[RPBE//rev-vdW-DF2] CH₃C(O)₂CHC(O)O* → CH₃C(O)₂CC(O)O* + H* on Rh(100): forward barrier Ea,fwd, referenced to the adsorbed reactant = 0.91 eV
[rev-vdW-DF2] CH₃OH(ads) → CH₂OH(ads) + H(ads) on Ru(0001) at a Cl precoverage of 5.9 nm⁻², surface cell area 1.02 nm² (remark: this method missed its lab check on clean surfaces' barriers): forward barrier Ea,fwd, referenced to the adsorbed reactant = 0.89 eV, ETS − E(separately adsorbed products) = 0.66 eV, transition-state destabilization relative to the clean surface, both energies referenced to the gas (positive = less stable) = 0.09 eV
[optB88-vdW//rev-vdW-DF2] *CH₂CCH₂ → *CH₂CCH + *H on NiAl(100) (Al-terminated) (remark: the same calculation in rev-vdW-DF2 missed its lab check): forward barrier Ea,fwd, referenced to the adsorbed reactant = 1.00 eV, transition-state energy referenced to the vapor-phase reactant = -1.84 eV
[RPBE//rev-vdW-DF2] bond-breaking step that turns adsorbed SiClF into adsorbed SiF plus chlorine adatom on Co/Si-terminated CoSi₂(110): forward barrier Ea,fwd, referenced to the adsorbed reactant = 0.38 eV
[RPBE//rev-vdW-DF2] reaction Zr(CH3CH(CH2)CH3)Cl3* → Zr(CH3C(CH2)CH3)Cl3* + H* on Al-terminated D023-ZrAl3(110) (remark: the barrier may be too low, as DFT didn't follow the whole path): forward barrier Ea,fwd, referenced to the adsorbed reactant = 0.48 eV
[optB88-vdW//rev-vdW-DF2] HCOOH* → COOH* + H* on Mo(110) already carrying 10.7 × 10¹⁴ CO/cm², surface cell area 1.12 nm² (remark: the same calculation in rev-vdW-DF2 missed its lab check on clean surfaces' barriers; the barrier may be too high, as the path starts above the reactants' lowest state): forward barrier Ea,fwd, referenced to the adsorbed reactant = 1.01 eV, ETS − E(separately adsorbed products) = 1.14 eV, transition-state destabilization relative to the clean surface, both energies referenced to the gas (positive = less stable) = 1.57 eV
[r²SCAN+rVV10//rev-vdW-DF2] H loss from adsorbed Rh(CH₂CHCH₂)(CO)₂ to give Rh(CH₂CHCH)(CO)₂* and H* on the Al/Rh termination of RhAl(110) after preadsorption of 2.0 CH₂CHCH₂/nm², surface cell area 1.01 nm² (remark: the same calculation in rev-vdW-DF2 missed its lab check on clean surfaces' barriers): forward barrier Ea,fwd, referenced to the adsorbed reactant = 0.97 eV, transition-state energy referenced to the vapor-phase reactant = -2.26 eV, transition-state destabilization relative to the clean surface, both energies referenced to the gas (positive = less stable) = -0.04 eV
[RPBE//rev-vdW-DF2] the reaction Si2Cl6* → 2 SiCl3* on Si-terminated C54-TiSi2(111) precovered with 1.7 C6H6 per nm², 1.82 nm² cell (remark: only an estimate, as no saddle converged; the reactant is unbound in this method, so this means little): forward barrier Ea,fwd, referenced to the adsorbed reactant = 1.26 eV
[r²SCAN+rVV10//rev-vdW-DF2] elementary step Co(CO)₃(NO)* → Co(CO)₂(NO)* + CO* on the Co/Si termination of CoSi(100) in the presence of 13.7 preadsorbed Si atoms/nm², surface cell area 1.17 nm² (remark: the same calculation in rev-vdW-DF2 missed its lab check on clean surfaces' barriers; an adsorbed state may be short-lived; the slab's lower magnetic state isn't used): forward barrier Ea,fwd, referenced to the adsorbed reactant = 0.61 eV
[r²SCAN+rVV10//rev-vdW-DF2] reaction Ir(EtCp)(cod)* → Ir(EtCp)* + cod* on Ir(211) precovered with 7.7 CO per nm², 1.82 nm² cell, cod: 1,5-cyclooctadiene (remark: the same calculation in rev-vdW-DF2 missed its lab check on clean surfaces' barriers; the path may rise further; only an estimate, as no saddle converged): forward barrier Ea,fwd, referenced to the adsorbed reactant = 3.56 eV, transition-state energy referenced to the vapor-phase reactant = 1.24 eV
[rev-vdW-DF2] SiH₂I₂(a) → SiHI₂(a) + H(a) on Si-terminated Mo₃Si(110) predosed to a coverage of 8.9 Cl atoms/nm², surface cell area 1.35 nm² (remark: this method missed its lab check on clean surfaces' barriers; it may split as it lands; the barrier may be too high, as the path starts above the reactants' lowest state; the surface itself rearranges; the layer rearranges into a higher form than its reference, and a lower one may exist): forward barrier Ea,fwd, referenced to the adsorbed reactant = 2.46 eV
[RPBE//rev-vdW-DF2] the reaction Al(C2H5)2(dmap)* → Al(C2H5)(dmap)* + C2H5* on Al/Cu-terminated η2-CuAl(001) (axes b < c < a), dmap: 1-dimethylamino-2-propoxide (remark: the barrier may be too low, as DFT didn't follow the whole path; the barrier may be far too high, as the path may not begin at the reactant's lowest pose): forward barrier Ea,fwd, referenced to the adsorbed reactant = 0.39 eV, transition-state energy referenced to the vapor-phase reactant = 0.10 eV
[r²SCAN+rVV10//rev-vdW-DF2] SiH₂I₂(ad) → SiHI₂(ad) + H(ad) on Ni/Si-terminated NiSi(111) precovered with 5.2 × 10¹⁴ I atoms/cm², surface cell area 1.16 nm² (remark: the same calculation in rev-vdW-DF2 missed its lab check on clean surfaces' barriers; it may split as it lands; the layer rearranges into a higher form than its reference, and a lower one may exist): forward barrier Ea,fwd, referenced to the adsorbed reactant = 0.82 eV
[rev-vdW-DF2] elementary step Al(CH₃)₂Cl* → Al(CH₃)₂* + Cl* on the Cl-precovered (10.0 per nm²) Al-terminated Al₃Ti(110) surface, surface cell area 1.4 nm² (remark: this method missed its lab check on clean surfaces' barriers; the surface itself rearranges; the layer rearranges into a lower form than its reference; an adsorbed state may be short-lived; counts from the reactant's rearranged layer; may include a further rebuilding of the surface; the reactant is unbound in this method, so this means little): forward barrier Ea,fwd, referenced to the adsorbed reactant = 0.06 eV
[rev-vdW-DF2] reaction Rh(CH2CHCH2)(CO)2* → Rh(CO)2* + CH2CHCH2* on Si-terminated MnP-type RhSi(011) (axes b < a < c) precovered with 7.6 I per nm², surface cell area 1.58 nm² (remark: this method missed its lab check on clean surfaces' barriers; an adsorbed state may be short-lived; the surface itself rearranges; the layer rearranges into a higher form than its reference, and a lower one may exist; only an estimate, as no saddle converged): forward barrier Ea,fwd, referenced to the adsorbed reactant = 2.31 eV
[optB88-vdW//rev-vdW-DF2] bond-breaking step that turns adsorbed C₂H₄ into adsorbed CH₂CH plus hydrogen adatom on Al/Ru-terminated RuAl(110) (remark: the same calculation in rev-vdW-DF2 missed its lab check): forward barrier Ea,fwd, referenced to the adsorbed reactant = 0.31 eV, transition-state energy referenced to the vapor-phase reactant = -0.95 eV
[RPBE//rev-vdW-DF2] reaction Ti(Cp)* → Ti(cyclo[CCHCHCHCH])* + H* on Si/Ti-terminated Ti5Si3(0001): forward barrier Ea,fwd, referenced to the adsorbed reactant = 1.09 eV
[optB88-vdW//rev-vdW-DF2] splitting of surface-bound MoBr₄ into adsorbed MoBr₃ and one bromine adatom on the silicon-terminated (112) face of tetragonal MoSi₂ precovered with 5.6 iodine atoms per square nanometer, surface cell area 1.24 nm² (remark: the same calculation in rev-vdW-DF2 missed its lab check on clean surfaces' barriers; the surface itself rearranges; the layer rearranges into a higher form than its reference, and a lower one may exist; the search may have missed a lower arrangement of the layer): forward barrier Ea,fwd, referenced to the adsorbed reactant = 0.72 eV, transition-state energy referenced to the vapor-phase reactant = 0.57 eV, transition-state destabilization relative to the clean surface, both energies referenced to the gas (positive = less stable) = 3.49 eV
[r²SCAN+rVV10//rev-vdW-DF2] SiH₂Cl₂(a) → SiHCl₂(a) + H(a) on Si-terminated NbSi₂(101̄2) predosed to a coverage of 6.5 Br atoms/nm², surface cell area 1.53 nm² (remark: the same calculation in rev-vdW-DF2 missed its lab check on clean surfaces' barriers; the surface itself rearranges; an adsorbed state may be short-lived; the layer rearranges into a higher form than its reference, and a lower one may exist): forward barrier Ea,fwd, referenced to the adsorbed reactant = 1.31 eV
[optB88-vdW//rev-vdW-DF2] the reaction cyclo[C(CH3)CH2CH2CHCH]* → MeCpH* + H* on Hf/N-terminated HfN(100), MeCpH: 1-methylcyclopentadiene (remark: the same calculation in rev-vdW-DF2 missed its lab check): forward barrier Ea,fwd, referenced to the adsorbed reactant = 1.17 eV
[r²SCAN+rVV10//rev-vdW-DF2] *AlH(CH₃)₂Cl → *Al(CH₃)₂Cl + *H on Al₃Ta(110) (Al-terminated) (remark: the same calculation in rev-vdW-DF2 missed its lab check): forward barrier Ea,fwd, referenced to the adsorbed reactant = 0.25 eV
[r²SCAN+rVV10//rev-vdW-DF2] the reaction AlFI2* → AlI2* + F* on Al-terminated Ni2Al3(10-11) (remark: the same calculation in rev-vdW-DF2 missed its lab check): forward barrier Ea,fwd, referenced to the adsorbed reactant = 0.61 eV, transition-state energy referenced to the vapor-phase reactant = -2.28 eV
[r²SCAN+rVV10//rev-vdW-DF2] the reaction Ta(CH3)(NH)Cl2* → Ta(NH)Cl2* + CH3* on N-terminated ε-TaN(10-11) (remark: the same calculation in rev-vdW-DF2 missed its lab check; the barrier may be far too high, as the path may not begin at the reactant's lowest pose; DFT didn't follow the whole path): forward barrier Ea,fwd, referenced to the adsorbed reactant = 0.69 eV
[r²SCAN+rVV10//rev-vdW-DF2] reaction Pt(CH2)(CH3)(cod)* → Pt(CH3)(cod)* + CH2* on Pt(111), cod: 1,5-cyclooctadiene (remark: the same calculation in rev-vdW-DF2 missed its lab check; an adsorbate's ring lies on the surface, and has nearly left its metal): forward barrier Ea,fwd, referenced to the adsorbed reactant = 0.50 eV
[RPBE//rev-vdW-DF2] reaction Cu(iPr-amd)* → Cu(CH3CH(CH2)NC(CH3)NCH(CH3)CH3)* + H* on Al-terminated θ-CuAl2(001) precovered with 16.4 H per nm², 1.83 nm² cell, iPr-amd: N,N'-diisopropylacetamidinate (remark: the surface itself rearranges; the layer rearranges into a higher form than its reference, and a lower one may exist; may include a further rebuilding of the surface): forward barrier Ea,fwd, referenced to the adsorbed reactant = 2.19 eV, transition-state destabilization relative to the clean surface, both energies referenced to the gas (positive = less stable) = 1.13 eV
[r²SCAN+rVV10//rev-vdW-DF2] surface step Ir(CO)* → Ir* + CO* on the Al/Ir-terminated (110) facet of IrAl at 6.8 Al(CH₃)/nm² precoverage, surface cell area 1.02 nm² (remark: the same calculation in rev-vdW-DF2 missed its lab check on clean surfaces' barriers; the barrier may be too high, as the path starts above the reactants' lowest state): forward barrier Ea,fwd, referenced to the adsorbed reactant = 3.08 eV, transition-state destabilization relative to the clean surface, both energies referenced to the gas (positive = less stable) = 0.04 eV
[RPBE//rev-vdW-DF2] reaction Ni(CH2CHCH2)(Cp)* → Ni(CH2CHCH2)* + (Cp)* on Ni-terminated δ-Ni2Si(100) (axes b < a < c) precovered with 13.4 Si per nm², surface cell area 1.05 nm² (remark: the surface itself rearranges; DFT didn't follow the whole path): forward barrier Ea,fwd, referenced to the adsorbed reactant = 0.56 eV
[optB88-vdW//rev-vdW-DF2] reaction CN* → C* + N* on Ru/Si-terminated CsCl-type RuSi(110) precovered with 14.4 Si per nm², surface cell area 0.97 nm² (remark: the same calculation in rev-vdW-DF2 missed its lab check on clean surfaces' barriers; the surface itself rearranges; an adsorbed state may be short-lived; only an estimate, as no saddle converged): forward barrier Ea,fwd, referenced to the adsorbed reactant = 1.41 eV
[optB88-vdW//rev-vdW-DF2] elementary step SiBr₃CH₃* → SiBr₂CH₃* + Br* on the Si-terminated ZrSi₂(021) surface, axes c < a < b (remark: the same calculation in rev-vdW-DF2 missed its lab check; the saddle is mainly another motion than the bond's breaking): forward barrier Ea,fwd, referenced to the adsorbed reactant = 0.21 eV, transition-state energy referenced to the vapor-phase reactant = -0.41 eV
[r²SCAN+rVV10//rev-vdW-DF2] splitting of surface-bound SiHCl₃ into adsorbed SiHCl₂ and one chlorine adatom on the silicon-terminated (112) face of tetragonal WSi₂ precovered with 6.4 bromine atoms per square nanometer, surface cell area 1.24 nm² (remark: the same calculation in rev-vdW-DF2 missed its lab check on clean surfaces' barriers; the surface itself rearranges; the layer has a lower arrangement that the search missed; the barrier may be too high, as the path starts above the reactants' lowest state; the layer rearranges into a higher form than its reference, and a lower one may exist): forward barrier Ea,fwd, referenced to the adsorbed reactant = 2.22 eV